## bilayer of a-Al2O3 on top of a-In3GaZn2O8, O atom (bonded to 1 Al at 1.90 Å and 2 In at 2.00 to 2.10 Å; 2.8 Å from the defect's centre; 0.6 Å into the amorphous In3GaZn2O8 from the interface) at an O vacancy with added F (charge +1; 2.6 Å into the amorphous In3GaZn2O8 from the interface) in a stack
PBEsol ΔSCF on HSE06 geometries results
remark: atoms' shifts narrowly missed their lab check; one small model of the interface
O 1s core-level shift relative to the same atom in the defect-free structure: 0.62 eV
O 1s core-level shift in the initial-state approximation, with respect to the same atom in the absence of the defect: 0.64 eV
final-state component of the O 1s CLS vs. the same atom in the defect-free cell: -0.02 eV

## one Sc atom on free-standing graphene with a divacancy whose 4 rim atoms each carry one H, at the transition state for passing through
r²SCAN+rVV10 results
perpendicular distance from the mid-plane of the sheet: 0.00 angstrom
Bader charge of Sc: 1.58 e
shortest Sc–H distance d_min: 2.11 angstrom
shortest Sc–C distance d_min: 2.15 angstrom
sheet deformation energy: 2.57 eV

## the aqueous cleavage of the Si-H bond of Si(OSiH3)3-H (a cluster model of silicon's native oxide) by HF2⁻ with NH4⁺, 3 further explicit waters, etchant at 1 mol/L, its parts already together, associative path
r²SCAN-D4/SMD//B3LYP-D4 results
remark: this method missed its lab check; the change with temperature is unreliable
log10 of the pseudo-first-order Eyring rate constant per bond in s⁻¹ at 80 °C and 1 mol/L preassociated etchant: 1.7

## F–H bond scission of HF* to F* + H* over the Al/Ni termination of NiAl(110)
rev-vdW-DF2 results
remark: this method missed its lab check
Ea from the adsorbed reactant: 0.11 eV
energy of the activated complex relative to the reactant in the gas phase: -0.13 eV